Simulation summary

At the rev-vdW-DF2 level, the reaction CH3CHC* → CH2CHC* + H* on Rh(111) (remark: not checked against measurements) shows a surface reaction energy ΔE, each adsorbate in its own cell of 0.07 eV. According to r2SCAN+rVV10, HfCp2Cl2 adsorbed on hydroxylated monoclinic ZrO2(-111), with 4.5 bridging OH per nm² (coverage 0.75 per nm², reacted: split into HfC10H10Cl (on O) and Cl (on Zr), 1 Hf-Cl bond opened) (remark: not checked against measurements; other products may be lower) has a ΔE_ads, reactive, from the gas phase (exothermic < 0) of -1.87 eV. At the r2SCAN-D4//ωB97X-D3(BJ) level, the polar dissociation of an isolated AlHBr2 molecule to AlHBr⁺ and Br⁻ by electron impact (remark: not checked against measurements) shows a thermochemical threshold E_th(0 K) of 8.40 eV. According to r2SCAN, an O atom (bonded to 4 In; 3.41 Å from the defect) at interstitial H (charge -1; as a hydroxyl; nearest metals In at 2.6 Å, In at 2.7 Å, In at 2.7 Å, In at 3.2 Å and In at 3.2 Å) in amorphous In2O3 (remark: such values missed their lab check; a learned potential made the glass; it may ionize in a larger cell; metals trap two of the electrons, and in HSE06 such forms are almost never as stable as charge +1; includes a lasting rearrangement of the glass; the sign means little, as η is near 1) has a NQCC C_Q for ¹⁷O of 1.82 MHz and an EFG tensor asymmetry of 0.99. At the LAK + Boltzmann transport with a constant mean free path level, LuCuAs2 (#129) (after r2SCAN structural relaxation) (remark: the same calculation in r2SCAN missed its lab check; the mean Hall coefficient's sign depends on the scattering that is assumed; so anisotropic that a polycrystal's value can lie far from the mean) shows an ordinary low-field Hall coefficient R_H for B ∥ a at 295 K (negative for electrons) of -1.03 ×10⁻¹⁰ m³/C, a 295 K low-field ordinary Hall coefficient (B along c, electrons negative, holes positive) of 2.27 ×10⁻¹⁰ m³/C and an ordinary ⟨R_H⟩ (295 K, B → 0, orientation average) of 0.067 ×10⁻¹⁰ m³/C. According to ωB97M-V//r2SCAN+rVV10, the reaction N-H* + Si(OEt)4 → N-Si(OEt)3* + EtOH (first ligand exchange) on β-Si3N4(0001) with mixed NH2 (6.0 per nm²) and NH (6.0 per nm²) termination (A = 1.50 nm² per surface cell) (remark: not checked against measurements) has an adsorption energy before reaction (negative if bound) of -0.89 eV, a reaction energy from separated reactants to separated products of -0.19 eV, a reaction energy for the lowest-energy site found, between separated reactants and separated products of -0.32 eV, a reaction energy to the adsorbed product state, referenced to the separated reactants, before desorption of -0.51 eV and an energy cost of desorbing the gaseous product from the surface of 0.31 eV. At the HSE06 on r2SCAN geometries level, an O atom (bonded to 2 In and 1 Ga; 2.77 Å from the defect) at interstitial H (charge -1; as H on metal; nearest metals Zn at 1.6 Å, In at 2.1 Å, Ga at 2.7 Å, Zn at 2.8 Å and In at 3.2 Å) in a-In–Ga–Zn–O with cation ratio In:Ga:Zn = 2:1:1 (remark: such values missed their lab check; a learned potential made the glass; usually not the lowest form at this charge) shows a NQCC C_Q for ¹⁷O of 4.48 MHz. According to rev-vdW-DF2, a sliding α-In2Se3 vdW bilayer (outer cation planes fourfold coordinated, initial stacking AbBcA BaCcB, final stacking AbBcA CbAaC) (compressed along the stacking direction at 1 GPa, stacking written bottom first, anions in caps) (remark: not checked against measurements; a layer's own planes slip at some shifts, so it may keep its form only by symmetry; sensitive to the choice of valence shells; a change to the β form may be easier than sliding) has an interlayer slip barrier of 36.22 meV per unit cell and a sliding energy barrier per unit area of 2.541 meV/Å². According to HSE06-D3//r2SCAN+rVV10, Hf(OEt)4 adsorbed on amorphous SiO2 with 4.1 F per nm² (non-dissociative adsorption, θ = 0.69 nm⁻²) (remark: not checked against measurements; one small patch, and a learned potential made the glass; counts from the monomer, though the vapour can be largely dimers; the surface is metastable, as it has a lower form) has an energy of adsorption, negative when adsorption is favorable of -1.36 eV. According to PBEsol at r2SCAN's lattice, O_i in corundum (Al2O3) (defect charge +1, C1 point symmetry) has an O-O bond distance at the defect site of 1.370 Å. According to r2SCAN, a free-standing 1.12 nm thick (111) film of RuAl (Pm-3m) (13 atomic layers, both faces Al-terminated, with 6.5 Cl atoms/nm² adsorbed in an ordered layer on the top face) has a Cl height above the topmost atom of the film of 1.66 Å, a smallest Cl adatom–Al nearest-neighbour separation of 2.24 Å and a smallest Cl adatom–Ru nearest-neighbour separation of 2.53 Å. According to r2SCAN+rVV10, the band of the scissor of NH2 bonded to Si (4 modes per cell) on Si(100)-(2×1), with one NH2 and one H on each dimer, and every NH2 on the same side of the row (1.2 nm² cell) has an intensity-weighted band center in the harmonic approximation of 1568 1/cm and a harmonic frequency of the deuterated isotopologue (D replacing H) of 1164 1/cm. At the PBEsol level, perovskite SrTiO3 with 1 La for Sr and 1 Al for Ti in 4 formula units (lowest arrangement found, (001) film at +1% biaxial strain, space group P1, pseudocubic axes a ≤ b) (remark: not checked against measurements; for one orientation of the dopants; the cell is polar, so this may be a frozen ferroelectric's response; omits the quantum motion that keeps real SrTiO3 non-polar; includes local shifts around the defects) shows a point-charge polarization with formal ionic charges of 6.0 μC/cm2. At the RPBE level, a cluster of 4 Ta atoms on the clean W termination of WC(0001) (most stable configuration found, no reaction with the surface) (remark: the same calculation in r2SCAN+rVV10 missed its lab check) shows an E_b/n relative to isolated adatoms (positive = attractive) of 0.72 eV, an E_detach (one atom to an isolated adatom) of 1.02 eV, a ΔE per atom relative to bulk metal of 0.92 eV, an E_b = (E_slab + n E_atom − E_cluster/slab)/n of 6.56 eV and a splitting energy into 2-atom + 2-atom adsorbed clusters of 1.54 eV. According to harmonic transition-state theory on RPBE//rev-vdW-DF2, the reaction cyclo[C(C(C)(CH2))CCC(CH2)CHCH]* → cyclo[C(CH2)CCCCHCH]* + CH2CC* on Ru(10-15) has a log10(k_f/s⁻¹) at 200 °C of -0.6, a log10(k_f/s⁻¹) at 300 °C of 1.8, a log10(k_f/s⁻¹) at 400 °C of 3.6 and a log10 of the reverse rate constant in s⁻¹ at 300 °C, per site at unit coverages of 3.5. At the r2SCAN+rVV10 level, a free-standing (-111) film of 10 cation layers cut from monoclinic (P21/c) HfO2 (bare) (remark: the same calculation in HSE06 missed its lab check; the k-mesh can miss a band edge) shows an E_vac − E_VBM(bulk) averaged over both surfaces of 7.30 eV.